Simulation summary

Mo (bcc) sigma-5 (210)[001] symmetric tilt boundary containing P, 1 solute atom per 0.89 nm²; DFT-r2SCAN (remark: only its sign was checked against measurements); Rice-Wang change in the work of separation per solute atom (negative if embrittling) (solute at its most stable site on either fracture surface) -0.93 eV; change in the work of separation per area (solute at its most stable site on either fracture surface) -0.17 J/m²
nickel impurity at the CSL Σ3 (112)[1$\bar{1}$0] symmetric tilt boundary in face-centred cubic copper, 1 solute atom per 0.63 nm²; DFT-r2SCAN (remark: only its sign was checked against measurements); Rice-Wang change in the work of separation per solute atom (negative if embrittling) (solute at its most stable site on either fracture surface) 0.01 eV; change in the work of separation per area (solute at its most stable site on either fracture surface) 0.00 J/m²